Task: estimate the r2SCAN+rVV10 result for rhombohedral KYMgCdSeS3 in R3m, No. 160.
Answer: net magnetic moment 0.00 μB per atom

Q: What does r²SCAN give for Co8NiCu6 in P-3m1 (remark: the magnetic order is undecided)?
A: The net magnetic moment is 1.02 μB per atom.

Task: estimate the r²SCAN result for Ti2V2AlC3 MAX phase.
Answer: net magnetic moment 0.00 μB per atom

Task: estimate the r²SCAN result for monoclinic Cs2CaZrTe4 in P2/m, No. 10.
Answer: net magnetic moment 0.00 μB per atom

Q: What does r2SCAN+rVV10 give for monoclinic Ca4Ag4Bi4Ge4(OH)3Se14Cl in P21/m, No. 11?
A: The net magnetic moment is 0.00 μB per atom.

Task: estimate the r²SCAN result for monoclinic Ba2LaReO6 in P21, No. 4.
Answer: net magnetic moment 0.00 μB per atom

Q: What does r2SCAN+rVV10 give for Ru2Ir3Pt2B5 in P3m1?
A: The net magnetic moment is 0.00 μB per atom.

Task: estimate the r²SCAN result for orthorhombic RbZrTi4NbSi10As2 in Pmm2, No. 25.
Answer: net magnetic moment 0.00 μB per atom

Q: What does r²SCAN give for orthorhombic NaLa2Zr2Ta3S10 in Amm2, No. 38?
A: The net magnetic moment is 0.00 μB per atom.

Q: What does r²SCAN give for hexagonal LiBa2BiSe in P63/mmc, No. 194?
A: The net magnetic moment is 0.00 μB per atom.

Q: What does HSE give for monoclinic RbSr3Cu11AuO16 in Cm, No. 8?
A: The net magnetic moment is 0.03 μB per atom.

Task: estimate the r2SCAN+rVV10 result for Tb5Ag2Sb in I4/mcm (remark: 4f moments left out).
Answer: net magnetic moment 0.00 μB per atom

Task: estimate the r2SCAN+rVV10 result for rhombohedral GeS in R-3, No. 148.
Answer: net magnetic moment 0.00 μB per atom

Q: What does r2SCAN+rVV10 give for triclinic K2Sn3O7 in P-1, No. 2?
A: The net magnetic moment is 0.00 μB per atom.

Task: estimate the HSE result for Mg2Si2AsP3 in C2.
Answer: net magnetic moment 0.00 μB per atom

Task: estimate the HSE result for Tl2WO6 in P321.
Answer: net magnetic moment 0.00 μB per atom